Calculated properties

Calculations on Au8S (space group Immm) with rev-vdW-DF2 (remark: doubtful: it includes the strain energy of another functional's geometry) yield a formation energy of 0.26 eV/atom.
Calculations on HfZrGe2O8 (space group I-4m2) with PBEsol yield a formation energy of -2.67 eV/atom.
With PET-OMat-S (machine-learned potential), we obtain for FePt2Ni9 (space group Cmmm) a formation energy of -0.07 eV/atom.
Calculations on VAlO3 (space group Pnma) with r²SCAN (remark: doubtful: it includes the strain energy of another functional's geometry) yield a formation energy of -2.93 eV/atom.